Computed values

formula	space group	case	functional	remark	highest Γ-point phonon frequency [1/cm]
orthorhombic barium nitride (BaN6)	Fddd, orthorhombic	-	B3LYP+SOC	without LO-TO splitting	2158
trigonal cesium zirconium chloride (Cs2ZrCl6)	P-3m1, trigonal	under uniaxial strain of +1.5% in the [1-100] direction	PET-OMAD-S (machine-learned potential)	without LO-TO splitting	313
rhombohedral lanthanum scandium indium oxide (LaScIn2O6)	R-3, rhombohedral	uniaxial ε_[11-20] = +1.6%, ε_⊥ = 0	DFT-PBEsol	without LO-TO splitting	568
MnP-type PtGe	-	-	DFT-r2SCAN	without LO-TO splitting	251
monoclinic MgZnPbSnS4	P2/m, monoclinic	uniaxial ε_[010] = +2.4%, ε_⊥ = 0	CHGNet 0.3.0 (machine-learned potential)	without LO-TO splitting	271
Ba3Sc2Cu2O5S2	I4/mmm	-	SevenNet-0 (machine-learned potential)	without LO-TO splitting	647
cubic cobalt copper nitride (Co3CuN)	Pm-3m, cubic	-	DFT-r2SCAN	without LO-TO splitting	672
tetragonal zirconium nitride (Zr2N)	I41/amd, tetragonal	+1.5% biaxial strain parallel to (001)	HSEsol	without LO-TO splitting	563
tetragonal ordered In0.8Al0.2As	I-4m2, tetragonal	-	DFT-PBEsol	without LO-TO splitting	338
tetragonal barium magnesium oxide (BaMgO2)	P4/nmm, tetragonal	-	SevenNet-l3i5 (machine-learned potential)	without LO-TO splitting	507
monoclinic Ba2CuAgCd2S5	Cm, monoclinic	+0.75% biaxial strain parallel to (001)	DFT-HSE06	without LO-TO splitting	302
Ga3Al2Sb5	R3m	-	DFT-r2SCAN	without LO-TO splitting	329
monoclinic ordered YAl0.5In0.5O3	Cm, monoclinic	-2% biaxial strain parallel to (100)	DFT-r2SCAN	without LO-TO splitting	769
monoclinic magnesium carbide (Mg2C3)	C2/m, monoclinic	+3% equibiaxial strain in (100), other strain components zero	HISS	without LO-TO splitting	1728
monoclinic Ag2ZnSiO4	Pc, monoclinic	+3% equibiaxial strain in (001), other strain components zero	PET-MAD-S 1.6 (machine-learned potential)	without LO-TO splitting	873
Ca2PtSe	R-3m	-	DFT-r2SCAN	without LO-TO splitting	255